the gas-phase ion-pair formation e⁻ + Ni(CO)3(thf) → Ni(CO)2(thf)⁻ (as loosely held pieces) + CO⁺ + e⁻ (thf: tetrahydrofuran) was studied in r²SCAN-D4//ωB97X-D3(BJ) (remark: not checked against measurements; the double hybrid and the other functionals disagree), where its thermodynamic energy threshold E$_{thr}$ at 0 K equals 15.00 eV.
Ni on In's site in bixbyite In2O3 (Ia-3) (in its lowest form at each charge) was studied in DFT-HSE06 (remark: the supercell may bias an open shell's anisotropy; not checked against measurements), where its (+1/0) charge transition level above the VBM at -1.5% hydrostatic volume change equals 1.118 eV, its (+1/0) charge transition level above the VBM at +1.5% hydrostatic volume change equals 1.027 eV, its E$_{v}$-referenced +1/0 charge-state transition energy at -2% biaxial strain in the (001) plane, most favourable orientation equals 1.064 eV, its E$_{v}$-referenced +1/0 charge-state transition energy at +2% biaxial strain in the (001) plane, most favourable orientation equals 0.908 eV, its thermodynamic transition level (+1/0) relative to the valence band maximum, uniaxial stress along [110] giving -1% strain, energetically preferred orientation equals 1.053 eV and its thermodynamic transition level (+1/0) relative to the valence band maximum, uniaxial stress along [110] giving +1% strain, energetically preferred orientation equals 1.045 eV.
Within ωB97M-V//ωB97X-D3(BJ), the gas-phase dissociation Al(iPr)Cl2⁺ → Al(iPr)Cl⁺ + Cl (remark: not checked against measurements) is found to have a fragmentation energy at 0 K of 2.78 eV.
gaseous B2Cl4 (name: diboron tetrachloride) was studied in PBE0-D3(BJ)//ωB97X-D3(BJ) (remark: not checked against measurements), where its electron affinity (vertical) equals 0.43 eV and its VDE (anion) equals 2.37 eV.
The etch step *IrF3 + *F → IrF4(g) (the Ir is an adatom, and takes F from the terrace) on Ir(111) with 8.8×10¹⁴ F/cm² on its terrace (surface area of 1.02 nm² per cell) was studied in rev-vdW-DF2//r²SCAN+rVV10 (remark: not checked against measurements; its electronic state is in doubt), where its forward activation energy equals 0.88 eV and its reverse barrier from the adsorbed products equals 0.28 eV.
beryllium-doped wurtzite ZnO (8.33% of cation sites) (fully relaxed, single Zn$_{44}$Be$_{4}$O$_{48}$ SQS) was studied in r²SCAN+rVV10, where its effective coordination number of zinc equals 4.0, its average length of bonds to Zn equals 1.964 angstrom, its effective coordination number of beryllium equals 4.0, its average length of bonds to Be equals 1.689 angstrom, its effective coordination number of oxygen equals 3.8 and its average length of bonds to O equals 1.921 angstrom.
Within DFT-PBEsol, rutile TiO$_{2}$ (epitaxial (101) film, -2% in-plane biaxial strain, P21/c symmetry) (remark: not checked against measurements) is found to have a deformation energy vs. the unstressed lattice of 29.5 meV per formula unit and a mean in-plane stress (positive for tension) of -7.9 GPa.
An O atom (bonded to 2 In, 1 Ga and 1 Zn; 3.88 Å from the defect) at interstitial H (charge +1; as a hydroxyl; nearest metals Zn at 2.4 Å, In at 2.5 Å, Ga at 2.5 Å, Ga at 2.5 Å and Zn at 2.6 Å) in amorphous In-Ga-Zn-O (In:Ga:Zn = 2:1:2) was studied in HSE06 on r²SCAN geometries (remark: such values missed their lab check; a learned potential made the glass), where its ¹⁷O QCC (C_Q) equals -3.95 MHz.
Within r²SCAN ΔSCF on r²SCAN+rVV10 geometries, an O atom (bonded to H and C, and to Hf of the surface) of intact adsorbed acetic acid on clean m-HfO$_{2}$($\bar{1}$11) (0.76 nm⁻² coverage) (remark: not checked against measurements; at best metastable, as a reacted form is lower) is found to have an O 1s core-level shift (CLS) from the O with H and C as bonded neighbors in an isolated AcOH molecule of -2.05 eV, an initial-state part of the O 1s shift (relative to O bonded to H and C in gaseous AcOH) of 0.06 eV and a final-state (screening) part of the O 1s shift (relative to O bonded to H and C in gaseous AcOH) of -2.11 eV.
wurtzite Al$_{0.75}$Sc$_{0.25}$N carrying Hf on the cation sublattice at 2.08% site occupancy and C on the anion sublattice at 2.08% site occupancy (fully relaxed, single Al$_{35}$Sc$_{12}$HfCN$_{47}$ SQS) was studied in r²SCAN+rVV10 (remark: this method missed its lab check), where its kt2 (electromechanical coupling) equals 18.1 %.
Within harmonic transition-state theory on r²SCAN+rVV10//rev-vdW-DF2, CH$_{3}$C(CH$_{2}$)CH$_{3}$* decomposition to CH$_{3}$C(CH)CH$_{3}$* + H* over Mo/N-terminated β-Mo$_{2}$N(001) (remark: the same calculation in rev-vdW-DF2 missed its lab check on barriers) is found to have a log10 of the forward rate constant in s⁻¹ at 200 °C of 7.5, a log10 of the forward rate constant in s⁻¹ at 300 °C of 8.4, a log10 of the forward rate constant in s⁻¹ at 400 °C of 9.0, a base-10 logarithm of the per-site reverse rate constant in s⁻¹ at 300 °C and unit coverages of 7.3 and a log10 of the probability of reaction per surface impingement from the gas at 300 °C of 0.0.
Within DFT (LDA), layered hexagonal Al$_{0.75}$Sc$_{0.25}$N alloyed with La (16.7% of the cation sublattice), flat layers imposed (pinned to the wurtzite polymorph's (0001) surface mesh, biaxial in-plane strain of -2%, cation disorder from a single Al$_{28}$Sc$_{12}$La$_{8}$N$_{48}$ SQS) (remark: the same calculation in HSE06 missed its lab check) is found to have a calculated energy band gap (counting any defect levels) of 1.6 eV.
Within r²SCAN+rVV10, the reaction MoO2Cl2 → MoO2Cl* + Cl* (dissociative adsorption) on ruthenium (0001) surface with a quarter monolayer of oxygen adsorbed at hcp sites in a (2×2) pattern (A = 1.01 nm² per surface cell) is found to have a ZPE contribution to the saddle-point energy relative to the separated reactants of -0.02 eV and a change in the product's energy relative to the separated reactants on including ZPE of 0.00 eV.
An In atom (bonded to 6 O at 2.10 to 2.51 Å) in amorphous InGaZnO4 (cooled at 3 K/ps) (defect-free, quenched sample 3) was studied in r²SCAN with semicore states (remark: such values missed their lab check, which had only other elements; a learned potential made the glass), where its ¹¹⁵In nuclear quadrupole coupling constant (C_Q) equals -287 MHz.
decomposition of adsorbed Mo(CH$_{3}$)F$_{5}$ to adsorbed MoF$_{5}$ and adsorbed CH$_{3}$ on the Mo(110) surface was studied in harmonic transition-state theory on rev-vdW-DF2 (remark: this method missed its lab check on barriers; no saddle, as the path falls straight to the products; a reactant or product has no intact minimum; further bonds break past the saddle), where its base-10 logarithm of the per-site reverse rate constant in s⁻¹ at 300 °C and unit coverages equals -1.4.
Ba on In's site in zinc-blende InP (F-43m) (in the growth that favours it most, with chemical potentials relative to the elements of -2.44 eV for Ba and -0.39 eV for In) was studied in r²SCAN+rVV10 with HSE06 band edges (remark: not converged with the cell's size; not checked against measurements), where its defect formation energy ΔH$_{D}$,q (q = +1, E$_{F}$ = E$_{V}$) equals 2.51 eV, its defect formation energy ΔH$_{D}$,q (q = 0, E$_{F}$ = E$_{V}$) equals 2.96 eV, its defect formation energy ΔH$_{D}$,q (q = -1, E$_{F}$ = E$_{V}$) equals 3.68 eV and its formation energy with the Fermi level at midgap equals 2.96 eV.
Within r²SCAN+rVV10, isolated Sr atom on a suspended pristine 1H-WS$_{2}$ monolayer (relaxed adsorption geometry) (remark: the spin state depends on the k-mesh) is found to have an atomic moment of strontium by Hirshfeld analysis of 0.68 μB and a total magnetization of 2 μB.
Within rev-vdW-DF2 on r²SCAN+rVV10 geometries, one Mg atom on a substrate-free 1T-PtSe$_{2}$ single layer with an isolated Se vacancy in the upper atomic plane of Se (remark: not checked against measurements; assumes that the spin changes freely; leaving the opening costs more) is found to have a penetration barrier from above, relative to the landing site of 1.32 eV and an out-of-plane diffusion barrier across the sheet from the bottom side, from the landing site of 0.96 eV.
the reaction C2* → 2 C* on Si-terminated HfSi(210) (axes b < c < a) was studied in harmonic transition-state theory on optB88-vdW//rev-vdW-DF2 (remark: the same calculation in rev-vdW-DF2 missed its lab check on barriers; the surface itself rearranges; the saddle has no imaginary mode on a rigid slab; a lower minimum than the products' lies just after the saddle), where its base-10 logarithm of the per-site reverse rate constant in s⁻¹ at 300 °C and unit coverages equals 10.1.
An O atom (bonded to 3 Ga at 1.86 to 1.94 Å) in amorphous ternary oxide containing indium and gallium in a mole ratio of 1 to 2 (quenched structure 2, no defects) was studied in HSE06 on r²SCAN geometries (remark: such values missed their lab check; a learned potential made the glass), where its ¹⁷O QCC (C_Q) equals 5.45 MHz.
Within rev-vdW-DF2//r²SCAN+rVV10, atomic O adsorbed on chlorinated α-Al2O3(0001), with 5.1 terminal Cl and 5.1 bridging OH per nm² (coverage 0.73 per nm², reacted: OCl (with Cl from the surface, on Al)) (remark: not checked against measurements; other products may be lower) is found to have a reactive adsorption energy from the gas (negative if exothermic) of -2.90 eV.
Within ωB97M-V/C-PCM//B3LYP-D4, the aqueous-phase reaction in which peroxyacetic acid oxidizes the Si–H bond of the silicon model cluster SiH$_{2}$(SiH$_{3}$)–H (3 additional explicit water molecules, 1 M etchant, stepwise oxidation) (remark: this method missed its lab check) is found to have a Gibbs free energy barrier at 25 °C (largest rise from the reactants or any preceding minimum) of 153.9 kJ/mol and a log₁₀(k$_{TST}$/s⁻¹) per bond (25 °C, [etchant] = 1 M) of -14.2.
An In atom (bonded to 6 O; 2.80 Å from the defect) at an O vacancy holding one H (charge -1; as H on metal; the missing O was bonded to 3 In and 1 Ga; nearest metals Ga at 1.7 Å, In at 1.8 Å, In at 2.5 Å, Ga at 3.6 Å and Ga at 3.7 Å) in amorphous ternary oxide containing indium and gallium in a mole ratio of 1 to 1 was studied in DFT-r2SCAN (remark: not checked against measurements; a learned potential made the glass; metals trap two of the electrons, and in HSE06 such forms are almost never as stable as charge +1; without the cell's charged background, about 0.2 eV higher per unit of positive charge; with the core hole its sign may differ), where its initial-state In 1s core-level binding energy shift relative to the In average in the defect-free film equals -0.02 eV and its initial-state contribution to the In 1s binding energy shift, referenced to the same atom with no defect present equals 0.19 eV.
Within r²SCAN+rVV10, the reaction MoF6 → MoF5* + F* at a full inhibitor layer of aniline (bound by aniline → C6H6N* + ½ H2; 2.0 per nm²) on clean (110) facet of W (A = 1.48 nm² per cell) (remark: not checked against measurements; other bonds change too) is found to have a reaction energy with the products still adsorbed, referenced to the separated reactants of -5.24 eV.